| crystal | system | theory | remark | Δ(E_vac − E_VBM) relative to the bare film (bulk VBM, mean of the two faces) [eV] |
|---|---|---|---|---|
| slab model of the monoclinic ZrO2 (111) surface (P21/c, free-standing, 2 cation layers) | double-sided H2O adsorption, 4 per side per 49 Å² cell | one-shot HSE06 on r2SCAN+rVV10 orbitals and geometries | not checked against measurements; sensitive to the arrangement of H | -0.75 |
| a free-standing (111) film of 3 cation layers cut from polar orthorhombic (Pca21) HfO2 | polar axis c, with 4 H2O taken up on each face and 1 × (H⁺ taken off on the positive face and H⁺ added on the negative face) per 45 Å² cell | one-shot HSE06 on r2SCAN+rVV10 orbitals and geometries | not checked against measurements; some molecules are loosely bound and turn easily; sensitive to the arrangement of H | -1.66 |
| unsupported 5-cation-layer (111) slab cleaved from ferroelectric o-Hf0.5Zr0.5O2 (Pca21) | c as the polar axis, Hf layers alternating with Zr layers, each surface carrying 6 adsorbed H2O per 45 Å² | one-shot HSE06 on r2SCAN+rVV10 orbitals and geometries | not checked against measurements; some molecules are loosely bound and turn easily; sensitive to the arrangement of H | -0.89 |
| 6-cation-layer unsupported (112) slab of anatase TiO2 (space group I41/amd) | double-sided H2O adsorption, 1 per side per 29 Å² cell | one-shot HSE06 on r2SCAN+rVV10 orbitals and geometries | not checked against measurements; sensitive to the arrangement of H | -0.83 |